DFT results

Q: What does r²SCAN+rVV10 with HSE06 band edges give for cubic NiSi2 (111) on trigonal Ge2Sb2Te5 (0001) (remark: this method failed a lab check: a barrier's change between two metals on one substrate)?
A: The Schottky barrier Φn is -0.07 eV and the Schottky barrier Φp is 0.40 eV.